Calculated properties

We ran DFT (LDA) on a sheet of CdCl2-type CoCl2 (space group R-3m) (3 layers) and found that its net spin moment is 1.00 Bohr magnetons per atom.
We ran DFT-r2SCAN on the (010) surface of HfNbCoSi2 (space group C2/m) (5.7 Å film) and found that its average DOS within approximately ±0.2 eV of the Fermi level is 0.776 states/eV per atom.
We ran DFT-HSE06 on Ti$_{5}$CrN$_{6}$(010) surface (space group C2/m, No. 12) (8.9 Å film) (remark: not the ground state) and found that its work function Φ is 3.09 eV.
We ran DFT-PBEsol on L12 YPd$_{3}$ (space group Pm$\bar{3}$m, No. 221) and found that its average DOS within approximately ±0.4 eV of the Fermi level is 0.626 states/eV per atom.